Sn in Pm-3m, #221 by vdW-DF-cx → DOS near E_F (about ±0.2 eV) 0.573 states/eV per atom, Fermi velocity averaged over the Fermi surface 13.26 10⁵ m/s, modulus of rigidity (Hill average) 15.70 GPa, isotropic Young's modulus in the Voigt–Reuss–Hill (VRH) scheme 42.98 GPa, single-crystal elastic constant C11 126.3 GPa, single-crystal elastic constant C12 18.50 GPa [measured: Sn (I41/amd): shear modulus 20.8 GPa (polycrystal, rolled), Young's modulus 55 GPa (298 K)]
In4PAs3 in P3m1 by HSE06 → theoretical lowest direct band-gap energy E_dir 0.407 eV
ordered Sc0.8In0.2N in Immm, #71, uniaxial [001] strain of +2.4%, laterally clamped by PBEsol → directional harmonic mean hole mass ⟨1/m_h*⟩⁻¹ 0.456 m_0, elastic strain energy 7.534 meV per atom, σ (uniaxial, tension positive) 8.869 GPa
CaBrCl in P2/m by PBEsol → volume 30.1 A^3/atom